| Compound | Space group | System | Functional | Remark | Total energy with respect to the P-4m2-ordered phase [meV per atom] |
|---|---|---|---|---|---|
| ZnMgO2 | R3m, no. 160 | - | MACE-MPA-0 (machine-learned potential) | - | 2.722 |
| AlLiI4 | I4_1md, no. 109 | - | LDA | doubtful: it includes the strain energy of another functional's geometry | -119.5 |
| In2Ru3Mn3C2 | P4mm, no. 99 | - | RPBE | doubtful: it includes the strain energy of another functional's geometry | -10.48 |
| Cd2SeS | F-43m | - | revPBE | doubtful: it includes the strain energy of another functional's geometry | 1.571 |
| GaAlAs2 | Ima2, no. 46 | - | PBE+D3(BJ) | doubtful: it includes the strain energy of another functional's geometry | -0.352 |
| Ga2PN | Ima2 | Ima2 order | PBEsol | - | 18.26 |
| InGaSb2 | Ima2 | - | PBEsol | - | 2.819 |
| SnSi3Ge4 | I-42m, no. 121 | - | MACE-MPA-0 (machine-learned potential) | - | 2.589 |
| SnGe3 | C2/m | - | WC | doubtful: it includes the strain energy of another functional's geometry | -5.079 |
| Al2PAs | R3m, no. 160 | - | HSE06 | doubtful: it includes the strain energy of another functional's geometry | 1.526 |
| ZnCuO2 | Ima2, no. 46 | - | LDA | doubtful: it includes the strain energy of another functional's geometry | -13.49 |
| AlGaN2 | R3m, no. 160 | - | PET-OMAD-S (machine-learned potential) | - | 3.668 |
| CuPt-ordered Ga2PAs | - | - | GFN1-xTB (tight binding) | - | 3.197 |
| Ca6As2Cl3Br3 | Pmmm, no. 47 | - | PBE0 | doubtful: it includes the strain energy of another functional's geometry | 2.628 |
| Mg2SSe | Ima2 | - | r²SCAN | - | 1.236 |
| Ag2K3Rb3O2 | Pmmm, no. 47 | - | PBE | - | -1.924 |
| CuPt-type AlInP2 | - | - | GFN1-xTB (tight binding) | - | -0.515 |
| In2SbAs | F-43m | - | PET-OMat-S (machine-learned potential) | - | 3.696 |